DFT results

formula, symmetry, case, theory, remark, result
Ba2La2Si3Ge, Cm, -, PBEsol, -, "density of states N(E) averaged over approximately EF ± 0.4 eV 0.669 states/eV per atom; energy of mixing ΔE_mix (reference states: BaLaSi2 and BaLaGe2, both in space group Cmcm) 3.649 meV atom⁻¹"
NbK3O2S2, Fmm2, -, HSE06, -, formation energy per atom -1.85 eV/atom
CoGa2, Fddd, "(010) surface, 8.7 Å film", HSE06, doubtful: it includes the strain energy of another functional's geometry, γ_surf 1.45 J m⁻²
InTlZn3Se6, R3, -, PET-OMat-S+D3(BJ) (machine-learned potential), -, B0 41 GPa
Sr2CdTeO6, C2/m, "(010) surface, 5.7 Å film", r2SCAN+D4, -, ionization potential 5.99 eV
GaAu2MgBa(100) slab, I-4m2, 4.4 Å film, BEEF-vdW, doubtful, density of states N(E) averaged over approximately EF ± 0.2 eV 0.532 states/eV per atom
ZnNi2Mo, P4/mmm, -, PBEsol, -, cell volume per atom 12.1 Å³/atom
Zn4CuAu2(0001) slab, R-3m, 6.8 Å film, WC, doubtful: it includes the strain energy of another functional's geometry, γ_surf 0.99 J m⁻²
Ta2Nb2Ru, I4/mmm, -, MVS, -, density of states N(E) averaged over approximately EF ± 0.2 eV 0.560 states/eV per atom
SnGaMg4(101) slab, P4/mmm, 11.4 Å film, SevenNet-l3i5 (machine-learned potential), -, γ_surf 0.42 J m⁻²
EuLi2GeS4, I-42m, -, r2SCAN, -, formation energy per atom -1.44 eV/atom
double perovskite La2LiSbO6(010) slab, -, 11.5 Å film, vdW-DF-cx, doubtful: it includes the strain energy of another functional's geometry, γ_surf 1.49 J m⁻²
SnPb2STe2(11-20) slab, P3m1, 6.6 Å film, HSE06, -, EA 3.81 eV
ordered YTe0.5S0.5(11-20) slab, P63/mmc, 8.0 Å film, vdW-DF2, -, calculated energy band gap 0.00 eV
Si3Ge2Sn, Cm, -, HSE06, -, calculated energy band gap 0.72 eV
Ta2N, P-31m, "O substituting for N (site 2 of 2), 16.7% O", r2SCAN, -, lattice parameter a 5.290 Å; c lattice constant 4.965 Å; average distance from the impurity site to the 6 nearest atoms 2.176 Å; relative change in mean atomic volume 0.267 %
Ni11HfP, C2/m, -, HSEsol, -, density of states N(E) averaged over approximately EF ± 0.4 eV 0.681 states/eV per atom
Rh2NiS4, Fd-3m, -, MS2, -, density of states N(E) averaged over approximately EF ± 0.4 eV 0.606 states/eV per atom
Zn2GaPN4, Pmn21, -, MGGAC, -, CBM effective mass 0.30 mₑ
Zr4TiNbN6, P3m1, "neutral Zr-on-Nb antisite, 48-atom cell", r2SCAN+SOC, -, density of states N(E) averaged over approximately EF ± 0.4 eV 0.349 states/eV per atom
ScHf2Cu9, C2/m, "Ag substituting for Cu (site 3 of 3), 1 in 27", PET-MAD-S 1.6 (machine-learned potential), -, substitution energy E_sub 0.60 eV
strontium hexafluorogermanate (SrGeF6), R-3, "neutral fluorine vacancy, 32-atom cell", r2SCAN, doubtful: the result may have an error that comes from the set-up or the analysis, mean outward relaxation of the nearest neighbours around the defect -0.155 Å
Zn4CaGe3, P4/mmm, "neutral calcium vacancy, 32-atom cell, from the pure elements", PBEsol, -, ΔEf 2.30 eV
strontium pyrotantalate (Sr2Ta2O7), C2/m, -, HSE12s+SOC, doubtful, directionally averaged hole effective mass (harmonic mean) 1.784 mₑ